Simulation summary

With PBEsol, we obtain for Ta2Cu in P2_1/m a softest optical mode frequency at q = 0 (negative if unstable) of 66.99 cm-1.

With r2SCAN, we obtain for HfIn in P2_1/m a near-Fermi-level density of states (DOS, window half-width ≈ 0.2 eV) of 0.741 states/eV per atom, a ⟨vF⟩ of 4.237 10⁵ m/s, a direction-averaged ωp of 4.596 eV and a direction-averaged ρλ of 11.84 10⁻¹⁶ Ω m².

With r2SCAN, we obtain for HfZrRh6 in P4/mmm a density ρ of 12.21 g/cm³, an average nearest-neighbour interatomic distance of 2.763 Å, a lattice parameter a of 5.545 Å, a lattice parameter c of 3.926 Å and a mean bond length between the Zr site and its 12 nearest neighbours of 2.779 Å.

With vdW-DF-cx, we obtain for Al2BP3 in P3m1 (-1.5% biaxial strain in the (0001) plane) a calculated smallest valence-to-conduction band gap at the same k-point of 1.363 eV.

With HSE06, we obtain for In2Ga3As2Sb3 in R3m a formation energy per atom of -0.3 eV per atom.

Calculations on Y4P3Sb in Cmmm with PBEsol yield a softest optical mode frequency at q = 0 (negative if unstable) of 95.94 cm-1.

Calculations on BaCaN12 in Pm with SCAN+rVV10 yield a formation energy per atom of -0.3 eV per atom.

Calculations on Nb2TiAu2 in I4/mmm with r2SCAN yield a room-temperature resistivity of 48 μΩ·cm.

Calculations on Y2ZnSb4 in P-4m2 with PET-OMAD-S (machine-learned potential) yield a cell volume per atom of 25 Å3/atom.

Calculations on Be4CdZn3Se8 in P3m1 with HSE06 yield a calculated band gap Eg of 2.6 eV.

With r2SCAN, we obtain for TaInSe2 in P-6m2 a near-Fermi-level density of states (DOS, window half-width ≈ 0.2 eV) of 0.417 states/eV per atom, a ⟨vF⟩ of 4.771 10⁵ m/s, a direction-averaged ωp of 3.600 eV, an in-plane Drude plasma frequency of 3.921 eV, an unscreened plasma frequency along c of 2.853 eV and a direction-averaged ρλ of 23.23 10⁻¹⁶ Ω m².

Calculations on Ta4Rh in I4/m with PBEsol yield a formation energy per atom of -0.2 eV per atom.

Calculations on MgHgZn2Se4 in P3m1 with MACE-MPA-0+D3(BJ) (machine-learned potential) yield a cell volume per atom of 25 Å3/atom.

With HSE06, we obtain for ScGa4AlAs6 in P3m1 a calculated smallest valence-to-conduction band gap at the same k-point of 1.580 eV.

With AM05, we obtain for Tl4H2SeSBr2 in Pm (remark: doubtful: it includes the strain energy of another functional's geometry) a formation energy per atom of -0.4 eV per atom.

Calculations on TaSiC2 in P6_3mc with SevenNet-l3i5 (machine-learned potential) (remark: without LO-TO splitting) yield a highest Γ-point phonon frequency of 752 cm-1.

Calculations on Sr2SI2 in R-3m with optB86b-vdW yield a cell volume per atom of 36 Å3/atom.

With PBEsol, we obtain for YPdAlSi2 in I-4m2 a room-temperature resistivity of 34 μΩ·cm.

With PET-MAD-S 1.6 (machine-learned potential), we obtain for BaAgAl2Si in Imm2 a bulk modulus K of 58 GPa.

With r2SCAN, we obtain for YTeF in P-6m2 a calculated smallest valence-to-conduction band gap at the same k-point of 1.118 eV.

With r2SCAN, we obtain for W4Rh in I4/m a near-Fermi-level density of states (DOS, window half-width ≈ 0.2 eV) of 0.992 states/eV per atom.

Calculations on Ag2HgBr2I2 in P1 with r2SCAN yield a lattice parameter a of 6.058 Å, a lattice constant b of 6.362 Å, a lattice parameter c of 7.654 Å, a density ρ of 5.604 g/cm³, an average nearest-neighbour interatomic distance of 2.724 Å and a min. Ag–1NN distance of 2.696 Å.

With AM05, we obtain for WC-type NbN in P-6m2 (-2% uniaxial strain along [11-20]) (remark: without LO-TO splitting) a highest Γ-point phonon frequency of 555 cm-1.

With r2SCAN, we obtain for YAgNi in Imma a cell volume per atom of 18 Å3/atom.